DFT results

[SOGGA11] Fe6InSb (P4/mmm): N(E) within ~0.2 eV of E_F = 0.848 states/eV per atom, spin polarisation of the electronic states near the Fermi level = -20.71 %, maximum spin magnetic moment on a single atom = 2.488 Bohr magnetons
[PBEsol] YO2 (P42/mnm): N(E) within ~0.2 eV of E_F = 1.724 states/eV per atom, energy relative to the C2/m phase = 528.6 meV atom⁻¹
[PBEsol] MgHf4N5 (I4/m), +0.75% uniaxial strain along [001]: N(E) within ~0.2 eV of E_F = 0.209 states/eV per atom, E_strained − E_unstrained = 1.048 meV atom⁻¹, uniaxial stress (+ tensile, − compressive) = 4.089 GPa
[PBEsol] Pd₄Ag₅ (C2/m), +0.75% biaxial strain in the (001) plane: N(E) within ~0.2 eV of E_F = 0.369 states/eV per atom, E_strained − E_unstrained = 0.994 meV atom⁻¹, average in-plane stress (tensile positive) = 1.331 GPa
[TM] Cu2Ag (P63/mmc): N(E) within ~0.2 eV of E_F = 0.283 states/eV per atom
[PBEsol] Ta2HfSiC4 (P3m1): N(E) within ~0.2 eV of E_F = 0.280 states/eV per atom, G_H = 52.52 GPa, E_VRH = 143.8 GPa, elastic stiffness constant C11 = 283.5 GPa, elastic stiffness constant C12 = 161.8 GPa, elastic stiffness constant C13 = 166.5 GPa
[LAK] Ta4Re (I4/m): N(E) within ~0.2 eV of E_F = 0.744 states/eV per atom
[r2SCAN] VAu₃ (Pm3̄m): N(E) within ~0.2 eV of E_F = 0.737 states/eV per atom, mean magnitude of the group velocity on the Fermi surface = 3.340 10⁵ m/s, spin polarisation of the electronic states near the Fermi level = 46.25 %
[r2SCAN] Sc₂Nb₂Fe₂SiGe₃ (Cm), -1.5% biaxial strain in the (100) plane: N(E) within ~0.2 eV of E_F = 0.634 states/eV per atom, E_strained − E_unstrained = 6.170 meV atom⁻¹, average in-plane stress (tensile positive) = -4.270 GPa
[MS-B86bl] VW3 (Immm), -2.4% biaxial strain in the (010) plane: N(E) within ~0.2 eV of E_F = 0.406 states/eV per atom, mean magnitude of the group velocity on the Fermi surface = 7.261 10⁵ m/s
[PBEsol] γ-FeSi₂, +1% biaxial strain in the (111) plane: N(E) within ~0.2 eV of E_F = 0.871 states/eV per atom, mean magnitude of the group velocity on the Fermi surface = 4.022 10⁵ m/s, E_strained − E_unstrained = 1.564 meV atom⁻¹, average in-plane stress (tensile positive) = 2.033 GPa
[HSE06] Fe₂Pt₅Zn (I4/mmm): N(E) within ~0.2 eV of E_F = 0.322 states/eV per atom, spin polarisation of the electronic states near the Fermi level = -30.51 %, maximum spin magnetic moment on a single atom = 3.587 Bohr magnetons
[SCAN+rVV10] PdO₂F (C222₁), on the lattice of NiO2F: N(E) within ~0.2 eV of E_F = 0.370 states/eV per atom
[HSE06] Zr₂Mo₂CrC₅ (R3m), +2% uniaxial strain along [0001], other dimensions held: N(E) within ~0.2 eV of E_F = 0.179 states/eV per atom, spin polarisation of the electronic states near the Fermi level = -0.19 %, maximum spin magnetic moment on a single atom = 2.537 Bohr magnetons
[PBEsol] Sc4RuNi2Zn (R-3m): N(E) within ~0.2 eV of E_F = 0.598 states/eV per atom, G_H = 52.70 GPa, E_VRH = 137.1 GPa, elastic stiffness constant C11 = 185.7 GPa, elastic stiffness constant C12 = 85.26 GPa, elastic stiffness constant C13 = 76.16 GPa
[r2SCAN] Ag4CuIn3 (P3m1): N(E) within ~0.2 eV of E_F = 0.269 states/eV per atom
[HISS] V₂CSb (P6₃/mmc), on the lattice of Ti2CSb: N(E) within ~0.2 eV of E_F = 0.488 states/eV per atom
[MGGAC] Nb2ZrSeTe5 (P3m1), +1.2% biaxial strain in the (0001) plane: N(E) within ~0.2 eV of E_F = 0.636 states/eV per atom
[PBEsol] Au₂GaGe₂ (Cmc2₁): N(E) within ~0.2 eV of E_F = 0.287 states/eV per atom, G_H = 20.93 GPa, E_VRH = 57.95 GPa, polycrystalline Poisson's ratio ν (Hill average) = 0.384, longitudinal acoustic velocity (polycrystalline average) = 3.354 km s⁻¹, transverse sound velocity v_t of the polycrystalline aggregate = 1.454 km s⁻¹
[PBEsol] Cr₂PtB₂ (Immm), on the lattice of Cr2NiB2: N(E) within ~0.2 eV of E_F = 0.637 states/eV per atom
[vdW-DF-cx] Nb₂Co₃NiSi₄ (P4̄m2): N(E) within ~0.2 eV of E_F = 0.614 states/eV per atom, spin polarisation of the electronic states near the Fermi level = 1.52 %, maximum spin magnetic moment on a single atom = 0.078 Bohr magnetons
[HSE06] Mo (Im3̄m), -1.2% uniaxial strain along [001]: N(E) within ~0.2 eV of E_F = 0.427 states/eV per atom, mean magnitude of the group velocity on the Fermi surface = 10.21 10⁵ m/s
[rMS-RPBEl] Zr (Fm3̄m): N(E) within ~0.2 eV of E_F = 1.478 states/eV per atom, mean magnitude of the group velocity on the Fermi surface = 4.831 10⁵ m/s
[AM05] SrAlBr₆ (Fm3̄m): N(E) within ~0.2 eV of E_F = 1.111 states/eV per atom, elastic stiffness constant C11 = 55.73 GPa, elastic stiffness constant C12 = 4.43 GPa, elastic stiffness constant C44 = -1.71 GPa
[LAK] TiGa₂ (Cmmm), +2.4% uniaxial strain along [010]: N(E) within ~0.2 eV of E_F = 0.404 states/eV per atom
[WC] PtCu6In (P-6m2): N(E) within ~0.2 eV of E_F = 0.334 states/eV per atom
[HISS] Ti3Sn (Pm-3m), +3.38% shear strain between [110] and [001]: N(E) within ~0.2 eV of E_F = 0.778 states/eV per atom, E_strained − E_unstrained = 6.177 meV atom⁻¹, shear stress = 3.562 GPa
[r2SCAN-L] PtTi₄Al₅ (P4/m): N(E) within ~0.2 eV of E_F = 0.589 states/eV per atom
[rev-vdW-DF2] Hf₂SnSe₆ (R3̄): N(E) within ~0.2 eV of E_F = 0.181 states/eV per atom
[r2SCAN] NdPd₂Sn₂ (I4/mmm), -1% uniaxial strain along [100] (remark: doubtful: the cells may be in different spin or electronic states, so their differences needn't come from the stated change): N(E) within ~0.2 eV of E_F = 3.807 states/eV per atom, spin polarisation of the electronic states near the Fermi level = 83.95 %, maximum spin magnetic moment on a single atom = 3.113 Bohr magnetons, E_strained − E_unstrained = 15.04 meV atom⁻¹, uniaxial stress (+ tensile, − compressive) = -0.473 GPa
[SCAN] AuCu₃ (I4/mmm), +4.5% uniaxial strain along [001]: N(E) within ~0.2 eV of E_F = 0.270 states/eV per atom, mean magnitude of the group velocity on the Fermi surface = 10.69 10⁵ m/s
[revTPSS] Pd₃Ag₂Sb (Cmmm): N(E) within ~0.2 eV of E_F = 0.441 states/eV per atom